r²SCAN gives Cu6MgSr2Zn [C2/m] a cell volume per atom of 20 Å³/atom. r²SCAN predicts that CoRh2 [Cm] has a cell volume per atom of 13 Å³/atom. r²SCAN gives KVO2(SeO4)·H2O [P2_1/c] a cell volume per atom of 12 Å³/atom. r²SCAN predicts that ordered Zr0.5Ti1.5Mn [P4/mmm] has a cell volume per atom of 16 Å³/atom.